Computed values

1. amorphous In-Ga-Zn oxide (In:Ga:Zn = 4:1:1), In atom (bonded to 5 O at 2.08 to 2.25 Å), defect-free, quenched sample 1: r²SCAN with semicore states (remark: such values missed their lab check, which had only other elements; a learned potential made the glass; the sign means little, as η is near 1) nuclear quadrupole interaction constant C_Q(¹¹⁵In) 99 MHz